- Cd2La4SrBaO10 (space group I422, tetragonal): r2SCAN ΔEf -2.89 eV per atom
- SnHfO4 (space group I-4m2, tetragonal), (110) plane strained biaxially by +1.6%, remaining dimensions unchanged: PET-OMAD-S (machine-learned potential) ΔE vs. the undeformed cell 7.666 meV/atom, average in-plane stress (σxx + σyy)/2 (tensile > 0) 5.383 GPa
- CsNaCdS2 (space group P3m1): PBEsol GH 16.01 GPa, polycrystalline Young's modulus (Hill) 41.02 GPa, elastic stiffness coefficient c11 52.04 GPa, elastic stiffness coefficient c12 26.62 GPa, elastic stiffness coefficient c13 16.75 GPa
- AgCsPo (space group P4/nmm, tetragonal): rSCAN effective mass of electrons 0.12 m_0